DFT results

Compound	Case	Theory	Remark	Fermi level above the 4H-SiC VBM at which charge states +1 and 0 have equal formation energy [eV]
interstitial H near the interface of SiO2 on the polar faces of 4H-SiC	2.4 Å into the 4H-SiC from interface 2, the C face, (000-1), of 4H-SiC against SiO2, bonded to 1 C + 1 Si at charge +1, bonded to 1 C at charge -1	DFT (r2SCAN)	one site in one model; one charge is only metastable; the same calculation in HSE06 missed its lab check	-0.14